Computed values

According to r2SCAN meta-GGA, cubic In₃AlP₄ (P4̄3m, cubic) has a per-axis u_rms of Al at T = 0 K of 5.2 pm, a per-axis u_rms of Al at T = 300 K of 9.0 pm, a per-axis u_rms of P at T = 0 K of 4.9 pm, a per-axis u_rms of P at T = 300 K of 8.7 pm, a per-axis u_rms of In at T = 0 K of 4.0 pm and a per-axis u_rms of In at T = 300 K of 9.3 pm. According to r2SCAN meta-GGA, rhombohedral ZnAlPS (R3m, rhombohedral) has a per-axis u_rms of Zn at T = 0 K of 4.8 pm and a per-axis u_rms of Zn at T = 300 K of 10.4 pm. According to r2SCAN meta-GGA, hexagonal YAgO₂ (P6₃/mmc, hexagonal) has a per-axis u_rms of O at T = 0 K of 5.5 pm, a per-axis u_rms of O at T = 300 K of 8.8 pm, a per-axis u_rms of Y at T = 0 K of 3.7 pm, a per-axis u_rms of Y at T = 300 K of 8.4 pm, a per-axis u_rms of Ag at T = 0 K of 4.8 pm and a per-axis u_rms of Ag at T = 300 K of 13.6 pm. According to r2SCAN meta-GGA, orthorhombic Ag₂GeS₃ (Cmc2₁, orthorhombic) has a per-axis u_rms of S at T = 0 K of 5.6 pm, a per-axis u_rms of S at T = 300 K of 14.1 pm, a per-axis u_rms of Ge at T = 0 K of 4.3 pm, a per-axis u_rms of Ge at T = 300 K of 10.8 pm, a per-axis u_rms of Ag at T = 0 K of 6.0 pm and a per-axis u_rms of Ag at T = 300 K of 20.8 pm. According to r2SCAN meta-GGA, tetragonal CuBe₂GaTe₄ (I4̄2m, tetragonal) has a per-axis u_rms of Te at T = 0 K of 3.7 pm and a per-axis u_rms of Te at T = 300 K of 8.9 pm. At the r2SCAN meta-GGA level, GaAlSb2 (P-4m2) shows a per-axis u_rms of Al at T = 0 K of 5.4 pm, a per-axis u_rms of Al at T = 300 K of 10.4 pm, a per-axis u_rms of Ga at T = 0 K of 4.5 pm, a per-axis u_rms of Ga at T = 300 K of 10.5 pm, a per-axis u_rms of Sb at T = 0 K of 3.9 pm and a per-axis u_rms of Sb at T = 300 K of 9.7 pm. According to r2SCAN meta-GGA, cubic Mg₂Ge has a per-axis u_rms of Mg at T = 0 K of 6.0 pm, a per-axis u_rms of Mg at T = 300 K of 10.0 pm, a per-axis u_rms of Ge at T = 0 K of 4.2 pm and a per-axis u_rms of Ge at T = 300 K of 8.3 pm. At the r2SCAN meta-GGA level, cubic RhPSe (P2₁3, cubic) shows a per-axis u_rms of P at T = 0 K of 4.2 pm, a per-axis u_rms of P at T = 300 K of 5.9 pm, a per-axis u_rms of Se at T = 0 K of 3.4 pm, a per-axis u_rms of Se at T = 300 K of 5.7 pm, a per-axis u_rms of Rh at T = 0 K of 3.0 pm and a per-axis u_rms of Rh at T = 300 K of 5.2 pm. According to r2SCAN meta-GGA, Si2ON2 (Cmc21) has a per-axis u_rms of N at T = 0 K of 4.9 pm, a per-axis u_rms of N at T = 300 K of 6.5 pm, a per-axis u_rms of O at T = 0 K of 5.6 pm, a per-axis u_rms of O at T = 300 K of 8.0 pm, a per-axis u_rms of Si at T = 0 K of 3.8 pm and a per-axis u_rms of Si at T = 300 K of 5.4 pm. At the r2SCAN meta-GGA level, zinc-blende InP (F4̄3m, cubic) shows a per-axis u_rms of P at T = 0 K of 4.9 pm, a per-axis u_rms of P at T = 300 K of 9.8 pm, a per-axis u_rms of In at T = 0 K of 4.1 pm and a per-axis u_rms of In at T = 300 K of 10.3 pm. At the r2SCAN meta-GGA level, BaSr2PbF8 (I4/mmm) shows a per-axis u_rms of F at T = 0 K of 6.7 pm, a per-axis u_rms of F at T = 300 K of 11.4 pm, a per-axis u_rms of Sr at T = 0 K of 4.0 pm, a per-axis u_rms of Sr at T = 300 K of 8.8 pm, a per-axis u_rms of Ba at T = 0 K of 3.6 pm and a per-axis u_rms of Ba at T = 300 K of 8.8 pm. At the r2SCAN meta-GGA level, orthorhombic InAlN₂ (Pmc2₁, orthorhombic) shows a per-axis u_rms of N at T = 0 K of 5.0 pm, a per-axis u_rms of N at T = 300 K of 6.6 pm, a per-axis u_rms of Al at T = 0 K of 4.3 pm, a per-axis u_rms of Al at T = 300 K of 6.0 pm, a per-axis u_rms of In at T = 0 K of 3.3 pm and a per-axis u_rms of In at T = 300 K of 6.4 pm. According to r2SCAN meta-GGA, SnSe (P21/m) (remark: The slope is steeper than 3 meV/K, far beyond any that we have tested, so it's doubtful; By 300 K the gap moves by over half of itself, which is too much for a theory of second order) has a per-axis u_rms of Se at T = 0 K of 4.7 pm, a per-axis u_rms of Se at T = 300 K of 11.9 pm, a per-axis u_rms of Sn at T = 0 K of 4.7 pm and a per-axis u_rms of Sn at T = 300 K of 13.5 pm. According to r2SCAN meta-GGA, pyrochlore Ca₂Ta₂O₇ has a per-axis u_rms of O at T = 0 K of 5.6 pm, a per-axis u_rms of O at T = 300 K of 7.9 pm, a per-axis u_rms of Ca at T = 0 K of 5.4 pm, a per-axis u_rms of Ca at T = 300 K of 10.1 pm, a per-axis u_rms of Ta at T = 0 K of 2.7 pm and a per-axis u_rms of Ta at T = 300 K of 5.8 pm. According to r2SCAN meta-GGA, wurtzite-stannite Cu₂HgSiS₄ has a per-axis u_rms of Hg at T = 0 K of 4.3 pm and a per-axis u_rms of Hg at T = 300 K of 14.0 pm. At the r2SCAN meta-GGA level, AgCd2GaSe2S2 (Cm) shows a per-axis u_rms of Ag at T = 0 K of 5.8 pm, a per-axis u_rms of Ag at T = 300 K of 19.9 pm, a per-axis u_rms of Cd at T = 0 K of 5.0 pm and a per-axis u_rms of Cd at T = 300 K of 16.4 pm.